Computed values

Compound & Functional & Remark & Result \\
\hline
vanadium on In's site in free-standing monolayer InSe & rev-vdW-DF2 & - & favored charge state with the Fermi energy at the gap centre 0.00 e \\
Ti on W's site in free-standing monolayer WSSe (Janus 2H) & dielectric-dependent range-separated hybrid r²SCAN & - & favored charge state with the Fermi energy at the gap centre -1 e; upper end of the range of stable charges 1 e; minimum stable defect charge q$_{min}$ -2 e \\
As substitutional at the Ga site of freestanding single-layer GaS & dielectric-dependent range-separated hybrid r²SCAN & - & favored charge state with the Fermi energy at the gap centre 0.00 e; upper end of the range of stable charges 2 e; minimum stable defect charge q$_{min}$ -2 e \\
an adatom of W on free-standing monolayer WSe2 (2H) under 4% biaxial tension & rev-vdW-DF2 & - & favored charge state with the Fermi energy at the gap centre 0.00 e \\
substitutional Si on the Se site in a freestanding pentagonal PdSe$_{2}$ monolayer & hybrid DFT (HSE06) & a charge is only barely stable & favored charge state with the Fermi energy at the gap centre 0.00 e; upper end of the range of stable charges 0.00 e; minimum stable defect charge q$_{min}$ -1 e \\
free-standing single layer of 1T-SnSe$_{2}$ with one adsorbed indium atom & r²SCAN+rVV10 & - & favored charge state with the Fermi energy at the gap centre 1 e \\
Fe_Te point defect in suspended monolayer 2H-MoTe$_{2}$ & rev-vdW-DF2 & - & favored charge state with the Fermi energy at the gap centre 0.00 e \\
CH-for-S substitution in a free-standing octahedral (1T) ZrS$_{2}$ monolayer & dielectric-dependent range-separated hybrid r²SCAN & - & favored charge state with the Fermi energy at the gap centre -1 e; upper end of the range of stable charges 1 e; minimum stable defect charge q$_{min}$ -1 e \\
an adatom of Sc on free-standing monolayer 2H-MoSe2 & r²SCAN+rVV10 & - & favored charge state with the Fermi energy at the gap centre 1 e \\
Fe on N's site in free-standing monolayer h-BN & dielectric-dependent range-separated hybrid r²SCAN & - & favored charge state with the Fermi energy at the gap centre 0.00 e; upper end of the range of stable charges 1 e; minimum stable defect charge q$_{min}$ -1 e \\
Cu atom at an interstitial site inside a suspended 1T-PtSe$_{2}$ monolayer & rev-vdW-DF2 & - & favored charge state with the Fermi energy at the gap centre 0.00 e \\
free-standing ML MoSi$_{2}$N$_{4}$ with C incorporated on an interior N lattice site & r²SCAN+rVV10 & - & favored charge state with the Fermi energy at the gap centre -1 e \\
free-standing puckered SnSe ML with Si at one Sn site & rev-vdW-DF2 & - & favored charge state with the Fermi energy at the gap centre 0.00 e \\
single Ti adatom on a free-standing 2H WS$_{2}$ monolayer with 2% in-plane biaxial compression & hybrid DFT (HSE06) & - & favored charge state with the Fermi energy at the gap centre 1 e; upper end of the range of stable charges 2 e; minimum stable defect charge q$_{min}$ 0.00 e \\
gallium ad-atom on a single freestanding sheet of 2H-phase MoS$_{2}$ & dielectric-dependent range-separated hybrid r²SCAN & - & favored charge state with the Fermi energy at the gap centre 1 e; upper end of the range of stable charges 1 e; minimum stable defect charge q$_{min}$ 0.00 e \\